the product complex of the gas-phase protolysis Rh(EtCp)(chd) + HI → Rh(chd)I + EtCpH, singlet; EtCpH: 1-ethylcyclopentadiene, chd: 1,3-cyclohexadiene; ωB97X-D3(BJ); Rh-C internuclear distance for the bond broken in going from reactants to products: 2.14 angstrom; Mayer bond order of the Rh–C bond broken in the reaction: 1.98; H-I internuclear distance for the bond broken in going from reactants to products: 2.73 angstrom; Mayer bond order of the H–I bond broken in the reaction: 0.00; Rh-I bond distance (bond that forms during the reaction): 2.67 angstrom; bond order (Mayer) of the Rh–I bond formed on going from reactants to products: 0.76